Formula	Space group	Method	Shear modulus [GPa]	Young's modulus [GPa]	expt.
BaGe2As2	P42mc	DFT (r2SCAN)	31	78	-
CrP₂O₇	No. 2	r2SCAN+U	48	112	-
Ni₂O₃ (nickel(III) oxide)	No. 167	r2SCAN+U	81	214	-
Na4PdPtTe4	Pmc21	r2SCAN+rVV10	11	28	-
RuB	P-6m2	DFT (r2SCAN)	193	484	-
BaSO₄ (barium sulfate)	No. 129	r2SCAN+rVV10	26	69	BaSO4 (barite, Pnma): shear modulus = 22.8 GPa (298 K, Voigt-Reuss-Hill average), Young's modulus = 57.8 GPa (polycrystal, natural massive barite)
AlGaZn₂Sb₂Se₂	No. 4	r2SCAN+rVV10	31	78	-
V₂NbSe₂	No. 147	r2SCAN+rVV10	34	87	-
Ru₈Al₈Sr₁₃Ba₃O₄₈	No. 160	DFT (r2SCAN)	113	281	-
CrW₄Si₃	No. 140	DFT (r2SCAN)	139	353	-
Co3Ni	P63/mmc	DFT (PBEsol)	125	321	-
RhVO4	P43	DFT (r2SCAN)	62	163	-